{"compound": "Fe1 Ni1", "space_group": "R-3m", "method": "r2SCAN meta-GGA", "remark": "doubtful: it includes the strain energy of another functional's geometry", "heat of formation [eV/atom]": 0.0}
{"compound": "Ge2 O6 Ti1 Zr1", "space_group": "Pmm2", "method": "DFT (PBE)", "heat of formation [eV/atom]": -2.2}
{"compound": "Cu2 Fe15 Gd2", "space_group": "R-3m", "method": "PBE+U", "heat of formation [eV/atom]": 0.0}
{"compound": "W2N (ditungsten nitride)", "space_group": "I4_1/amd", "method": "SCAN", "remark": "doubtful: it includes the strain energy of another functional's geometry", "heat of formation [eV/atom]": -0.1, "experiment": "W2N (face-centred cubic, Fm-3m): formation enthalpy = -17.2 kcal/mol"}